DFT results

Mg2Cd2Te3Se (C2), temperature: 300, mass of: Cd, mass: 24.3 by Boltzmann equation in r²SCAN+rVV10, with Cd's mass set to 24.3 => directionally averaged κ_L at 300 K from the r2SCAN phonon BTE with one element's mass altered 6.85 W/(m·K), maximum directional κ_L at 300 K from the r2SCAN phonon Boltzmann transport equation with one element's mass modified 7.12 W/(m·K), lowest directional κ_L at 300 K (r2SCAN, phonon BTE, mass of one element altered) 6.43 W/(m·K), ratio of maximum to minimum directional lattice thermal conductivity at 300 K from the Boltzmann transport equation with r2SCAN and an altered atomic mass for one element 1.11, mean phonon thermal conductivity of the isotopically pure crystal at 300 K from the Boltzmann transport equation in r2SCAN, with the mass of one element altered 7.01 W/(m·K), average phonon linewidth-to-frequency ratio at 300 K from the r2SCAN Boltzmann transport equation with the mass of one element modified 1.38 %
ZnBe2Te3 (Cc), temperature: 300, mass of: Zn, mass: 47.4 by Boltzmann equation in r²SCAN, with Zn's mass set to 47.4 => directionally averaged κ_L at 300 K from the r2SCAN phonon BTE with one element's mass altered 22.02 W/(m·K), maximum directional κ_L at 300 K from the r2SCAN phonon Boltzmann transport equation with one element's mass modified 23.49 W/(m·K), lowest directional κ_L at 300 K (r2SCAN, phonon BTE, mass of one element altered) 20.35 W/(m·K), ratio of maximum to minimum directional lattice thermal conductivity at 300 K from the Boltzmann transport equation with r2SCAN and an altered atomic mass for one element 1.15, mean phonon thermal conductivity of the isotopically pure crystal at 300 K from the Boltzmann transport equation in r2SCAN, with the mass of one element altered 24.36 W/(m·K), average phonon linewidth-to-frequency ratio at 300 K from the r2SCAN Boltzmann transport equation with the mass of one element modified 0.50 %
CdAl4O7 (C2/c), temperature: 300, mass of: Cd, mass: 207.0 by Boltzmann equation in r²SCAN, with Cd's mass set to 207 => directionally averaged κ_L at 300 K from the r2SCAN phonon BTE with one element's mass altered 7.68 W/(m·K), maximum directional κ_L at 300 K from the r2SCAN phonon Boltzmann transport equation with one element's mass modified 9.74 W/(m·K), lowest directional κ_L at 300 K (r2SCAN, phonon BTE, mass of one element altered) 6.52 W/(m·K), ratio of maximum to minimum directional lattice thermal conductivity at 300 K from the Boltzmann transport equation with r2SCAN and an altered atomic mass for one element 1.50, mean phonon thermal conductivity of the isotopically pure crystal at 300 K from the Boltzmann transport equation in r2SCAN, with the mass of one element altered 7.75 W/(m·K), average phonon linewidth-to-frequency ratio at 300 K from the r2SCAN Boltzmann transport equation with the mass of one element modified 1.22 %